DFT results

Within TM, Au substituting for Zn (site 4 of 5) in Sr2PtZn7 (space group C222) (1 in 21) is found to have a near-Fermi-level density of states (DOS, window half-width ≈ 0.4 eV) of 0.470 states/eV per atom.

A neutral Rh-on-Sc antisite (site 1 of 2) in Sc2Rh4ZnGa (space group P4/mmm) (32-atom cell) was studied in MS-B86bl, where its near-Fermi-level density of states (DOS, window half-width ≈ 0.4 eV) equals 0.372 states/eV per atom.

I substituting for S in TiS (space group P-6m2) (1 in 27) was studied in DFT-HSE06, where its near-Fermi-level density of states (DOS, window half-width ≈ 0.4 eV) equals 0.168 states/eV per atom.

A neutral vacant O site (site 4 of 5) in Sr$_{2}$LaMn$_{2}$O$_{7}$ (space group #107) (supercell of 48 atoms) was studied in DFT-HSE06, where its near-Fermi-level density of states (DOS, window half-width ≈ 0.4 eV) equals 0.049 states/eV per atom, its spin polarization near E$_{F}$ equals 100 %, its net spin magnetization integrated over the cell equals 30 μB and its maximum local spin moment equals 3.390 μB.

Within DFT-r2SCAN, Y8Si3Te3Se (space group R-3m) is found to have a near-Fermi-level density of states (DOS, window half-width ≈ 0.4 eV) of 0.361 states/eV per atom.

Cd substituting for Au (6-fold site) in YPdAu$_{4}$ (space group #160) (x_Cd = 25%) was studied in MS0, where its near-Fermi-level density of states (DOS, window half-width ≈ 0.4 eV) equals 0.397 states/eV per atom.

Cd substituting for Al in Ba$_{2}$CaPt$_{7}$Al$_{2}$ (space group #12) (1 in every 6 substituted) was studied in SG4, where its near-Fermi-level density of states (DOS, window half-width ≈ 0.4 eV) equals 0.414 states/eV per atom.

A neutral Mg vacancy (next to 2 Ag, 8 Ca and 4 Mg) in Ca3Mg2Ag (space group C2/m) (36-atom cell) was studied in r2SCAN+SOC, where its near-Fermi-level density of states (DOS, window half-width ≈ 0.4 eV) equals 0.761 states/eV per atom.

Within WC, Fe8RuSi15 (space group I4mm) is found to have a near-Fermi-level density of states (DOS, window half-width ≈ 0.4 eV) of 0.454 states/eV per atom.

Pb substituting for Sn (next to 4 Ge) in ordered Sn$_{0.4}$Ge$_{0.6}$ (space group #15) (1 in every 12 substituted) was studied in r2SCAN+rVV10, where its near-Fermi-level density of states (DOS, window half-width ≈ 0.4 eV) equals 0.083 states/eV per atom.

HfZr3Zn8 (space group P3m1) was studied in DFT-PBEsol, where its near-Fermi-level density of states (DOS, window half-width ≈ 0.4 eV) equals 0.948 states/eV per atom.

Within HISS, Co$_{4}$Pd$_{3}$Mn$_{2}$ (space group #12) is found to have a near-Fermi-level density of states (DOS, window half-width ≈ 0.4 eV) of 0.295 states/eV per atom, a spin polarization near E$_{F}$ of -36.17 % and a maximum local spin moment of 4.170 μB.

C substituting for N (site 3 of 6) in Zr$_{3}$Ti$_{2}$NbN$_{6}$ (space group #156) (x_C = 16.7%) was studied in OFR2, where its near-Fermi-level density of states (DOS, window half-width ≈ 0.4 eV) equals 0.361 states/eV per atom.

Within DFT-PBEsol, FePtNi$_{2}$ (space group #6) is found to have a near-Fermi-level density of states (DOS, window half-width ≈ 0.4 eV) of 1.079 states/eV per atom, a spin polarization near E$_{F}$ of -35.51 % and a maximum local spin moment of 2.864 μB.

N substituting for O (6-fold site) in Ca$_{10}$Bi$_{4}$O$_{3}$ (space group #139) (1 in every 6 substituted) was studied in DFT-PBEsol (remark: doubtful), where its near-Fermi-level density of states (DOS, window half-width ≈ 0.4 eV) equals 0.399 states/eV per atom.

Within DFT-HSE06, Zr substituting for vanadium in C15 TaV$_{2}$ (space group #227) (1 in every 16 substituted) is found to have a near-Fermi-level density of states (DOS, window half-width ≈ 0.4 eV) of 0.773 states/eV per atom.

NiPd$_{3}$Cu$_{8}$Si$_{4}$ (space group #71) was studied in DFT-PBEsol, where its near-Fermi-level density of states (DOS, window half-width ≈ 0.4 eV) equals 0.323 states/eV per atom.

Ag$_{8}$Cu$_{8}$PO$_{11}$ (space group #21) was studied in DFT (LDA), where its near-Fermi-level density of states (DOS, window half-width ≈ 0.4 eV) equals 0.319 states/eV per atom.

Within DFT-PBEsol, Cu substituting for Fe in FeRhNi$_{2}$ (space group #123) (x_Cu = 25%) is found to have a near-Fermi-level density of states (DOS, window half-width ≈ 0.4 eV) of 1.203 states/eV per atom, a spin polarization near E$_{F}$ of -9.04 %, a net spin magnetization integrated over the cell of 14.82 μB and a maximum local spin moment of 2.817 μB.

Within N12, Hf$_{6}$O (space group #148) is found to have a near-Fermi-level density of states (DOS, window half-width ≈ 0.4 eV) of 0.614 states/eV per atom.

A neutral vacant Ca site in CaMg$_{6}$La (space group #187) (supercell of 48 atoms) was studied in DFT-HSE06, where its near-Fermi-level density of states (DOS, window half-width ≈ 0.4 eV) equals 0.574 states/eV per atom.

A neutral Al-on-Co antisite (site 3 of 3) in FeCo5Al6 (space group Cmmm) (36-atom cell) was studied in DFT-PBEsol, where its near-Fermi-level density of states (DOS, window half-width ≈ 0.4 eV) equals 0.422 states/eV per atom.

A neutral P interstitial in Y3PS2 (space group P-3m1) (24-atom cell) was studied in DFT (LDA), where its near-Fermi-level density of states (DOS, window half-width ≈ 0.4 eV) equals 0.270 states/eV per atom.

Y$_{4}$As$_{3}$Te (space group #47) was studied in SOGGA, where its near-Fermi-level density of states (DOS, window half-width ≈ 0.4 eV) equals 0.249 states/eV per atom.